[GGA-PBE] AuGaSn (I4mm): theoretical band-gap energy = 0.00 eV
[GGA-PBE] NaInPI (R3m): theoretical band-gap energy = 0.89 eV